DFT (PBEsol) gives Ru$_\text{i}$ diffusion in rhombohedral LaAlO$_{3}$ (R$\bar{3}$c) (path: the lowest for long-range travel, charge +1) (remark: rough, as the host's stress is far from linear; a rival form or path lies close; the supercell may bias an open shell's anisotropy; an unconfirmed saddle; depends on the cell's size; not checked against measurements) a biaxial strain sensitivity of the activation energy for migration, (001) plane, tension positive of 63 meV/%, a (∂E$_{m}$/∂ε)_min over orientations, uniaxial stress along [100], tension positive of -95 meV/% and a max. dE_m/dε over orientations (uniaxial stress ∥ [100], tensile ε > 0) of 176 meV/%. r2SCAN meta-GGA predicts that Ru migration by the interstitial mechanism in cubic Y2O3 (Ia-3) (path: the lowest for long-range travel, charge +2) (remark: a change of spin could lower the barrier; the supercell may bias an open shell's anisotropy; a doubtful electronic state; not checked against measurements) has a rate of change of the diffusion barrier with equibiaxial tensile strain in the (001) plane, lowest value over orientations of -190 meV/%, a strain derivative of the migration barrier for biaxial strain in the (001) plane (tensile positive), maximum over orientations of 110 meV/%, a (∂E$_{m}$/∂ε)_min over orientations, uniaxial stress along [110], tension positive of -164 meV/% and a max. dE_m/dε over orientations (uniaxial stress ∥ [110], tensile ε > 0) of 96 meV/%.